amorphous InGaZnO₄, O atom (bonded to 1 In, 1 Ga and 2 Zn at 1.89 to 2.15 Å), melt-quench model no. 6, without defects by r2SCAN (remark: such values missed their lab check; a learned potential made the glass) => electric quadrupole coupling constant C_Q of the O-17 nucleus 3.64 MHz, asymmetry parameter η of the electric field gradient tensor 0.25
hydrogenated amorphous silicon carbonitride (SiCN:H) with 39% H (modelled as Si36N22C28H54), reaction Si-C + NH3 → Si-NH2 + H-C of one molecule with one Si-C bond, at one 1.85 Å bond picked as typical, with the attacked Si bonded to 1 H, 1 N and 2 C, and the leaving C to 1 H and 3 Si at angles of 106°, 110° and 116° to the bond by transition-state theory on r2SCAN+rVV10 (remark: not checked against measurements; the glass is a bond-switching model; other bonds change too; no tunnelling or back reaction) => log10 of the attempt frequency in s⁻¹ at 900 °C, including the zero-point energy factor 12.0
α-alumina, antimony incorporated on the aluminum sublattice, charge state +2, free-carrier scattering neglected, defect concentration 1 × 10²⁰ cm⁻³, directionally averaged by HSE06 (partly with r2SCAN force constants) + T-matrix and Boltzmann transport (remark: the same calculation in r2SCAN missed its lab check on dopants that give free carriers; the defect's scattering is probably a little low) => lattice thermal conductivity at 300 K with a boundary scattering length of 20 nm 10.5 W/m-K, lattice thermal conductivity at 300 K with a boundary scattering length of 100 nm 15.9 W/m-K, lattice thermal conductivity at 300 K with a boundary scattering length of 1000 nm 22.7 W/m-K
hydroxylated α-cristobalite SiO₂(101) (4.9 OH/nm², single silanols), etch step (*O)3SnF + HF(g) → (*O)2SnF2···*OH (HF adding across the Sn-O back bond; Sn in place of the reacting Si atom), 1.63 nm² slab model by RPBE//r2SCAN+rVV10 (remark: r2SCAN+rVV10 missed its lab check on barriers) => ΔE‡ measured from the separated reactants 0.05 eV, Ea,rev 0.44 eV
3C-SiC [F-43m], P on C's site, charge +1, no free-carrier scattering by PBEsol (partly with r2SCAN force constants) + T-matrix and Boltzmann transport (remark: the same calculation in r2SCAN missed its lab check on dopants that give free carriers; the defect's scattering is probably a little low; may not be converged in the phonon mesh) => critical defect density nc for a 10% loss of lattice thermal conductivity (LTC) at 300 K 9.8e+18 cm^-3, critical defect density nc for a 50% loss of lattice thermal conductivity (LTC) at 300 K 2.4e+20 cm^-3
cubic gallium arsenide, sodium in an interstitial position by HSE06 (remark: a lower state may be missing; this method missed its lab check) => highest stable charge state 1 e, lower end of the stable charge-state range 0.00 e
bcc-Mo asymmetric 52.2° Σ75 (3 4̄ 0)/(2 1̄1 10) grain boundary with C impurities, lowest arrangement found, 1.34 solute atoms per nm² by r2SCAN + Landauer transport (remark: this method missed its lab check on pure metals' clean boundaries) => impurity-induced excess boundary resistance (resistance × area) 0.044 fΩ m², resistance-area product 0.988 fΩ m², average electron reflection coefficient, incident from the (3 4̄ 0) grain 54.1 %, average electron reflection coefficient, incident from the (2 1̄1 10) grain 53.4 %, G/A (Landauer) 0.5443 ×10¹⁵ S/m²
aminated monoclinic HfO₂(001) surface carrying 3.8 μ-NH₂ and 3.8 μ-OH groups per nm², etch step *Hf + *NH2 + HBr(g) → *Hf-Br + NH3(g) (HBr turning NH2 into NH3), A = 1.06 nm² per surface cell by r2SCAN+rVV10 (remark: not checked against measurements; the surface is metastable, as it has a lower form) => ΔE_rxn (separated reactants → separated products) -0.26 eV, E_rxn at the best site found, isolated reactants to isolated products -0.53 eV, reaction energy with products still adsorbed, relative to the separated reactants -1.50 eV
diamond cubic Si [Fd-3m], Ga on Si's site next to interstitial H, charge 0, Cs symmetry, local vibrational mode: the highest of 2, mainly a stretch of Si-H by r2SCAN => proportion of the vibrational mode's kinetic energy localised on the hydrogen of the defect 0.98, angular deviation from ⟨111⟩ of the motion of the hydrogen atom in the defect 3 deg
gaseous Ir(Me-amd)(CO)2, name: dicarbonyl(N,N'-dimethylacetamidinato)iridium by ωB97M-V//ωB97X-D3(BJ) (remark: not checked against measurements) => vertical ionization potential 7.55 eV, first adiabatic ionization energy 7.26 eV, EA_adiab 0.05 eV, vertical electron detachment energy of the anion 0.81 eV
gallium antimonide [F4̄3m], glide on (111) with slip vector 1/2[11̄0], on the shuffle plane, slip plane compressed equibiaxially by 2% by LDA on r2SCAN geometries (remark: not checked against measurements) => γus (normal relaxation only) 837 mJ/m²
amorphous mixed oxide of indium, gallium and zinc in the atomic proportions 1:3:6, O atom (neighbours Ga at 1.88 Å (which has 4 O), Zn at 2.00 Å (3 O), Zn at 2.05 Å (4 O), Zn at 2.38 Å (5 O); 2.46 Å from the defect) at an O vacancy (charge +1; the missing O was bonded to 1 Ga and 3 Zn; nearest metals Zn at 1.7 Å, Zn at 1.9 Å, Zn at 2.2 Å, Zn at 2.9 Å and Ga at 2.9 Å) by HSE06 on r2SCAN geometries (remark: not checked against measurements; a learned potential made the glass; this form is never the stable one in HSE06) => isotropic ¹⁷O hyperfine constant a_iso -33.3 MHz, ¹⁷O hyperfine principal value (smallest in magnitude) -27.5 MHz, intermediate-magnitude ¹⁷O A-tensor principal component -27.6 MHz, principal value of A(¹⁷O) with the largest magnitude -44.9 MHz
L12 Mg₃In [Pm3̄m] by r2SCAN + SOC (remark: not checked against measurements) => ρ₀λ product (constant mean free path approximation) 9.83 ×10⁻¹⁶ Ω m²
aqueous conversion of [Fe(NH2OH)(H2O)5]²⁺ (octahedral, quintet, ligand bound by 1 O on N, protonated at amine N) to [Fe(NH2OH)(H2O)4]²⁺ (trigonal bipyramidal, quintet, ligand bound by 1 O on N, protonated at amine N), balanced by liquid water; ligand, in any protonation state: hydroxylamine by LC-ωPBE-D3(BJ)/SMD//B3LYP-D4 with no outer waters (remark: not checked against measurements) => standard Gibbs energy change (ΔG°, 25 °C) 7.2 kJ/mol
O vacancy with added 2 F near the interface of amorphous SiO₂ on amorphous InGaZnO₄ (model 2), 1.8 Å into the a-SiO₂ from interface 2 by HISS (remark: one site in one model; not checked against measurements) => binding energy of 2 F relative to free atoms (positive = bound), in charge state 0 before and after 9.94 eV, binding energy of 2 F relative to free atoms (positive = bound), with the Fermi level at the valence band maximum of amorphous InGaZnO₄ 3.10 eV, E_bind(2 F) referenced to free atoms, positive for binding, at EF = midgap of a-InGaZnO₄ 6.65 eV, −ΔE for the capture of 2 free F atoms, EF at the CBM of a-InGaZnO₄ 9.94 eV
polar orthorhombic HfO₂ whose cation sites are 6.25% Gd and 3.12% Ce, with 1.56% of the O sites vacant to compensate, fully relaxed Hf₂₉Gd₂CeO₆₃ supercell, one special quasi-random structure by PBEsol (remark: not checked against measurements; 4f levels left out) => calculated band gap (counting any defect levels) 1.77 eV